Calculated properties

SrBi2O6(0001) surface [P-31m]
functional: r2SCAN+rVV10
E_surf: 0.87 J/m2

AgMoO2(AsO4) [P212121], (011) surface
functional: DFT (r2SCAN)
E_surf: 0.37 J/m2

Dy3MgIn(111) surface [Cmcm]
functional: DFT (r2SCAN)
E_surf: 1.15 J/m2

Ag3Mo3O9(AsO4) [P-1], (01-1) slab
functional: DFT (r2SCAN)
E_surf: 0.33 J/m2

PdCrSbO6(110) surface [P42nm]
functional: r2SCAN+U
E_surf: 1.14 J/m2

V3Ni [Pm-3n], (310) surface
functional: DFT (r2SCAN)
E_surf: 2.92 J/m2

BiIrO4 [C2/c], (110) surface
functional: DFT (r2SCAN)
E_surf: 1.06 J/m2

Nb2Pd [Fmmm], (113) surface
functional: DFT (r2SCAN)
E_surf: 2.21 J/m2

LiSrIn4(010) surface [Cmcm]
functional: DFT (r2SCAN)
E_surf: 0.53 J/m2

Hf2CuGe4 [Cmcm], (061) surface
functional: DFT (LDA)
E_surf: 1.63 J/m2

Ag3Pb2Cl7(110) surface [Cm]
functional: r2SCAN+rVV10
E_surf: 0.41 J/m2

P2O5 [Fdd2], (021) surface
functional: DFT (r2SCAN)
E_surf: 0.65 J/m2